{"compound": "AgInSe2", "space_group": "R-3m", "method": "DFT-r2SCAN", "formation energy E_f of the most favorable swap defect between two different elements [eV]": 0.49}
{"compound": "ErRhIn", "space_group": "P-62m", "method": "DFT-r2SCAN", "formation energy E_f of the most favorable swap defect between two different elements [eV]": 1.34}
{"compound": "Mn4FeGe3", "space_group": "P-31m", "method": "DFT-r2SCAN", "formation energy E_f of the most favorable swap defect between two different elements [eV]": 0.19}
{"compound": "Sb3AsTe3", "space_group": "R-3m", "method": "r2SCAN+rVV10", "formation energy E_f of the most favorable swap defect between two different elements [eV]": -0.01}
{"compound": "LaMg2Ni9", "space_group": "R-3m", "method": "DFT-r2SCAN", "formation energy E_f of the most favorable swap defect between two different elements [eV]": 0.81}
{"compound": "ThNi5", "space_group": "P6/mmm", "method": "DFT-r2SCAN", "remark": "another defect is cheaper", "formation energy E_f of the most favorable swap defect between two different elements [eV]": 6.45}
{"compound": "CsYCdSe3", "space_group": "Cmcm", "system": "elements: metals", "method": "DFT-HSE06", "formation energy E_f of the most favorable swap defect between two different elements [eV]": 1.54}
{"compound": "Ca4ZrN4", "space_group": "P-1", "method": "DFT-r2SCAN", "formation energy E_f of the most favorable swap defect between two different elements [eV]": 1.45}
{"compound": "CsCl-type SrCd", "method": "DFT-r2SCAN", "remark": "another defect is cheaper", "formation energy E_f of the most favorable swap defect between two different elements [eV]": 2.15}
{"compound": "CuIn2AsTe2", "space_group": "I-4m2", "method": "r2SCAN+rVV10", "formation energy E_f of the most favorable swap defect between two different elements [eV]": 0.54}
{"compound": "KInTe2", "space_group": "I4/mcm", "method": "r2SCAN+rVV10", "formation energy E_f of the most favorable swap defect between two different elements [eV]": 2.88}
{"compound": "Sc4AlN3", "space_group": "P63/mmc", "method": "DFT-r2SCAN", "formation energy E_f of the most favorable swap defect between two different elements [eV]": 2.31}
{"compound": "La2Cu5Ga3", "space_group": "Pm", "system": "elements: metals", "method": "DFT-r2SCAN", "formation energy E_f of the most favorable swap defect between two different elements [eV]": 0.13}
{"compound": "LiSmS2", "space_group": "I4_1/amd", "system": "elements: metals", "method": "DFT-r2SCAN", "formation energy E_f of the most favorable swap defect between two different elements [eV]": 0.47}
{"compound": "BaNi4Sn12", "space_group": "Im-3", "method": "DFT-r2SCAN", "remark": "another defect is cheaper", "formation energy E_f of the most favorable swap defect between two different elements [eV]": 1.83}
{"compound": "MgBe2Te3", "space_group": "Cmc2_1", "system": "elements: metals", "method": "r2SCAN+rVV10", "formation energy E_f of the most favorable swap defect between two different elements [eV]": 0.45}
{"compound": "Fe3CoB4", "space_group": "Pm", "method": "DFT-r2SCAN", "formation energy E_f of the most favorable swap defect between two different elements [eV]": 0.08}
{"compound": "Sr3Ge2As4", "space_group": "C2/c", "system": "elements: metals", "method": "DFT-r2SCAN", "formation energy E_f of the most favorable swap defect between two different elements [eV]": 1.55}
{"compound": "Sm2ErSi2", "space_group": "P4/mbm", "method": "DFT-r2SCAN", "formation energy E_f of the most favorable swap defect between two different elements [eV]": 0.34}
{"compound": "Ag2CdSiSe3S", "space_group": "Cm", "method": "r2SCAN+rVV10", "formation energy E_f of the most favorable swap defect between two different elements [eV]": 0.16}
{"compound": "Sc7Pt2S2", "space_group": "C2/m", "system": "elements: metals", "method": "DFT-r2SCAN", "remark": "another defect is cheaper", "formation energy E_f of the most favorable swap defect between two different elements [eV]": 2.95}
{"compound": "InAsSe", "space_group": "Pbam", "system": "elements: metals", "method": "r2SCAN+rVV10", "formation energy E_f of the most favorable swap defect between two different elements [eV]": 2.08}
{"compound": "Ca2Mg2P3", "space_group": "C2/m", "system": "elements: metals", "method": "DFT-r2SCAN", "formation energy E_f of the most favorable swap defect between two different elements [eV]": 1.72}
{"compound": "Ag2CuAsO4", "space_group": "P1", "method": "DFT-r2SCAN", "formation energy E_f of the most favorable swap defect between two different elements [eV]": 0.58}
{"compound": "MgGaAl", "space_group": "I4_1/amd", "system": "elements: metals", "method": "DFT-r2SCAN", "formation energy E_f of the most favorable swap defect between two different elements [eV]": 0.18}
{"compound": "AgCuCdSiS4", "space_group": "I-4", "method": "DFT-HSE06", "formation energy E_f of the most favorable swap defect between two different elements [eV]": 0.17}
{"compound": "full-Heusler Fe2VSi", "method": "DFT-r2SCAN", "formation energy E_f of the most favorable swap defect between two different elements [eV]": 1.22}
{"compound": "SrAl2", "space_group": "Imma", "method": "DFT-r2SCAN", "formation energy E_f of the most favorable swap defect between two different elements [eV]": 3.39}
{"compound": "Ag4CdSi2S7", "space_group": "Cc", "method": "DFT-r2SCAN", "formation energy E_f of the most favorable swap defect between two different elements [eV]": 0.01}
{"compound": "Co2InGe", "space_group": "Fm-3m", "method": "DFT-r2SCAN", "formation energy E_f of the most favorable swap defect between two different elements [eV]": -0.76}
{"compound": "AgIn2AsTe2", "space_group": "I-4m2", "method": "DFT-r2SCAN", "formation energy E_f of the most favorable swap defect between two different elements [eV]": 0.64}
{"compound": "SrMgO2", "space_group": "P3_121", "system": "elements: metals", "method": "DFT-r2SCAN", "formation energy E_f of the most favorable swap defect between two different elements [eV]": 2.41}